DFT results

CrPTeS3 in C2/m, No. 12 by hybrid DFT (HSE06) => calculated least direct gap 1.97 eV, calculated band gap with spin-orbit coupling 1.55 eV